At the HSE06 on r2SCAN geometries level, an O atom (bonded to 4 Zn at 1.85 to 2.06 Å) in amorphous gallium-zinc oxide (1:5 Ga:Zn) (undefected host, quenched structure no. 3) (remark: such values missed their lab check; a learned potential made the glass) shows a quadrupole coupling C_Q of ¹⁷O of 1.93 MHz.

According to HSE06 on r2SCAN geometries, an O atom (bonded to 2 Ga and 1 Zn; 3.12 Å from the defect) at an O vacancy (charge +2; the missing O was bonded to 1 In and 2 Zn; nearest metals Zn at 2.0 Å, Zn at 2.4 Å, In at 2.7 Å, Ga at 3.1 Å and Ga at 3.5 Å) in amorphous 1:1:2 indium-gallium-zinc oxide (remark: such values missed their lab check; a learned potential made the glass) has a quadrupole coupling C_Q of ¹⁷O of 5.65 MHz.

At the LAK on r2SCAN geometries level, an O atom (bonded to 3 In; 3.38 Å from the defect) at an O vacancy (charge +2; the missing O was bonded to 2 In and 2 Zn; nearest metals Zn at 2.3 Å, In at 2.4 Å, In at 2.4 Å, Zn at 2.7 Å and In at 3.8 Å) in amorphous indium-zinc oxide (5:1 In:Zn) (remark: such values missed their lab check; a learned potential made the glass) shows a quadrupole coupling C_Q of ¹⁷O of 4.92 MHz.

At the HSE06 on r2SCAN geometries level, an O atom (bonded to 3 Ga; 2.74 Å from the defect) at interstitial H (charge -1; as a hydroxyl; nearest metals Ga at 2.4 Å, Ga at 2.6 Å, Ga at 3.0 Å, Ga at 3.4 Å and Ga at 3.4 Å) in amorphous Ga2O3 (remark: such values missed their lab check; a learned potential made the glass; metals trap two of the electrons; includes a lasting rearrangement of the glass) shows a quadrupole coupling C_Q of ¹⁷O of 5.84 MHz.

At the HSE06 on r2SCAN geometries level, an O atom (bonded to 1 In and 2 Ga; 2.66 Å from the defect) at an O vacancy holding two H (charge 0; as two H on metals; the missing O was bonded to 2 In and 1 Ga; nearest metals Ga at 2.0 Å, In at 2.0 Å, In at 2.2 Å, Ga at 3.2 Å and Ga at 3.4 Å) in amorphous In-Ga-Zn oxide (In:Ga:Zn = 3:2:1) (remark: such values missed their lab check; a learned potential made the glass) shows a quadrupole coupling C_Q of ¹⁷O of 5.82 MHz.

According to DFT-r2SCAN, an O atom (bonded to 1 In and 2 Ga; 3.60 Å from the defect) at interstitial H (charge +1; as a hydroxyl; nearest metals Ga at 2.4 Å, In at 2.6 Å, Zn at 2.7 Å, Ga at 2.9 Å and Zn at 3.4 Å) in amorphous InGaZnO4 of low density (5.24 g/cm³) (remark: such values missed their lab check; a learned potential made the glass) has a quadrupole coupling C_Q of ¹⁷O of 5.25 MHz and a field-gradient asymmetry η of 0.28.

At the LAK on r2SCAN geometries level, an O atom (bonded to 1 In and 2 Ga; 2.71 Å from the defect) at an O vacancy holding one H (charge +1; as H on metal; the missing O was bonded to 2 Ga; nearest metals Ga at 1.8 Å, Ga at 2.0 Å, Ga at 2.7 Å, In at 3.3 Å and In at 3.6 Å) in amorphous In-Ga oxide (In:Ga = 1:2) (remark: such values missed their lab check; a learned potential made the glass) shows a quadrupole coupling C_Q of ¹⁷O of 5.01 MHz.

At the DFT-r2SCAN level, an O atom (bonded to 1 In, 1 Ga and 1 Zn; 2.53 Å from the defect) at interstitial H (charge -1; as H on metal; nearest metals In at 1.9 Å, In at 1.9 Å, Ga at 3.2 Å, Ga at 3.3 Å and Ga at 3.3 Å) in amorphous 3:1:1 indium-gallium-zinc oxide (remark: such values missed their lab check; a learned potential made the glass; usually not the lowest form at this charge) shows a quadrupole coupling C_Q of ¹⁷O of 4.58 MHz and a field-gradient asymmetry η of 0.85.